{"compound": "Zr at the Σ9 (221)[1-10] symmetric tilt grain boundary in fcc Cu", "system": "one solute atom per 0.77 nm²", "method": "r²SCAN", "remark": "not checked against measurements", "free-surface segregation energy from a substitutional site in bulk Cu (negative if bound) (solute at its most stable site on either fracture surface) [eV]": -0.48}